First-principles data

Crystal; Symmetry; System; Theory; Average DOS within approximately ±0.2 eV of the Fermi level [states/eV per atom]; Near-EF spin polarization [%]; Highest spin moment of any atom [μB]
Mg3Ti4Al; P4/mmm; at the lattice parameters of Mg3Sc4Al; rSCAN; 0.926; 17.09; 1.095